According to HSE06, Rb2YBiTe4 in P2/m has a computed minimum direct band gap of 2.25 eV, a computed Eg^SOC of 1.49 eV and a computed Eg^dir (with SOC) of 1.51 eV.
At the r2SCAN level, SrLa2In9 in P4/mmm shows a magnitude of e²qQ/h at the La site of 2.01 MHz and a highest La NQR frequency of 0.430 MHz.
According to r2SCAN, Mg4Ag5Sn in P4/mmm has an interband part of Im ε(ω) at a photon energy of 0.5 eV of 128, an interband part of Im ε(ω) at a photon energy of 0.75 eV of 64, an interband part of Im ε(ω) at a photon energy of 1 eV of 32, an interband part of Im ε(ω) at a photon energy of 1.25 eV of 26, an interband part of Im ε(ω) at a photon energy of 1.5 eV of 30 and an interband part of Im ε(ω) at a photon energy of 2 eV of 21.
At the r2SCAN level, HfGe in P63/mmc shows an enthalpy of formation of -0.65 eV atom⁻¹.
At the r²SCAN shifted to the HSE06 gap level, Cd(OH)F (cadmium hydroxyfluoride) in P212121 shows an index of refraction along a at a wavelength of 589 nm of 1.66, an index of refraction for b-polarized light (589 nm) of 1.68 and a real part of the refractive index for E ∥ c at 589 nm of 1.69.
At the r2SCAN level, Ca3NiPd8 in R-3m shows a ⟨q_Bader⟩(Ca) of 1.40 e, a ⟨q_Bader⟩(Ni) of -0.08 e and a ⟨q_Bader⟩(Pd) of -0.51 e.
At the r²SCAN+U level, gamma-sodium ferrite shows an electron band mass of 11.00 m_e.
At the r2SCAN level, TmMgGa in P-62m shows a ρλ product along the least favorable axis of 111 ×10⁻¹⁶ Ω m².
According to r2SCAN, GdCo2In in Pmma has an average volume of gadolinium atoms by Bader partitioning of 18.5 Å³, an average volume of cobalt atoms by Bader partitioning of 14.4 Å³ and an average volume of indium atoms by Bader partitioning of 26.4 Å³.
According to r2SCAN, PmScS3 in Pnma has a NN Sc–S separation of 2.55 Å and a NN Pm–S separation of 2.80 Å.
According to r²SCAN+U, NaCdNpBr6 in P-31c has a net magnetization of 0.16 T.
At the r2SCAN level, SrNi2P2 in P4/nmm shows a volume of 15.5 Å^3/atom.
According to r2SCAN, Ba2La2MgTi3O12 in P-3 has a Ba 5p electron count per atom (filled states) of 5.9, a VBM-referenced center of mass of the occupied Ba 5p partial DOS of -10.01 eV, a La 5d electron count per atom (filled states) of 1.1, a VBM-referenced center of mass of the occupied La 5d partial DOS of -2.47 eV, a La 4f electron count per atom (filled states) of 0.2 and a VBM-referenced center of mass of the occupied La 4f partial DOS of -1.56 eV.
According to HSE06, Ti2Pt2SnGe in Pm has a computed minimum direct band gap of 1.41 eV, a computed Eg^SOC of 1.34 eV and a computed Eg^dir (with SOC) of 1.34 eV.
At the r²SCAN+rVV10 shifted to the HSE06 gap level, K2TlGdI6 in C2 shows a refractive index extrapolated to infinite wavelength of 1.86, a high-frequency dielectric constant of 3.46, a 589 nm refractive index of 1.91, a static electronic birefringence of 0.022, an optical birefringence at 589 nm of 0.026 and an Abbe's number of 24.
At the r2SCAN level, TlCu2O2(SeO4)2 in C2/m shows a computed band gap of the insulating spin channel of 1.12 eV.
According to r2SCAN, Ba3Ta2O7 in I4/mmm has an intensity reflection coefficient at 450 nm of 3 %, an intensity reflection coefficient at 550 nm of 3 %, an intensity reflection coefficient at 633 nm of 56 % and an intensity reflection coefficient at 650 nm of 67 %.
At the r2SCAN level, Nb2Pd4Pt in C2/m shows an electronic density of states N(EF) with SO coupling of 0.77 per eV per atom.
According to r²SCAN+rVV10, La2Te in Cmcm has a net magnetization of 0.00 Bohr magnetons per atom.
At the HSE06 level, TlCa2BiCl8 in P2/m shows a computed VBM–CBM gap of 3.51 eV.
According to r2SCAN, Ti2Ta2Nb3 in C2/m has a distance between nearest niobium atoms of 2.67 Å, a NN Ta–Nb separation of 2.77 Å and a NN Ti–Nb separation of 2.83 Å.
According to r2SCAN, SrGeO3 (strontium germanate) in Pm-3m has an average volume of strontium atoms by Bader partitioning of 14.5 Å³, an average volume of germanium atoms by Bader partitioning of 5.9 Å³ and an average volume of oxygen atoms by Bader partitioning of 11.5 Å³.
According to HSE06, K2NaUSe4 in P2/m has a computed minimum direct band gap of 1.90 eV.
According to r2SCAN, Sr2Ni4Sn3Ge in P-4m2 has an electronic density of states N(EF) with SO coupling of 0.56 per eV per atom.